HSE06 gives a gallium-site vacancy paired with boron substituting for gallium in zinc-blende GaAs (charge -1, spin 1, about Cs symmetry, nucleus: As with 4 Ga at 2.45 to 2.48 Å, 4.07 Å from the atom with the most spin, mean of 2 alike) (remark: the isotropic part lacks core polarization; in a test radical the isotropic part was over 25% off the all-electron value) a principal ⁷⁵As hyperfine value (smallest in size) of -0.48 MHz, a principal ⁷⁵As hyperfine value (middle in size) of -0.82 MHz and a principal ⁷⁵As hyperfine value (largest in size) of 23.7 MHz.
HSE06 predicts that arsenic substituting for nitrogen paired with arsenic substituting for nitrogen in wurtzite GaN in P6₃mc (charge +1, spin 1/2, about Cs symmetry, nucleus: As with 4 Ga at 2.28 to 2.34 Å, part of the defect and with the most spin, mean of 2 alike) (remark: the isotropic part lacks core polarization; in a test radical the isotropic part was over 25% off the all-electron value) has a principal ⁷⁵As hyperfine value (smallest in size) of 22.8 MHz, a principal ⁷⁵As hyperfine value (middle in size) of 26.1 MHz and a principal ⁷⁵As hyperfine value (largest in size) of 370 MHz.